DFT results

[DFT-PBEsol] Sr4BiTe2Br in I4/mmm: atomic volume = 35.9 A^3/atom
[HISS] CsCl-type ruthenium monosilicide: atomic volume = 12.0 A^3/atom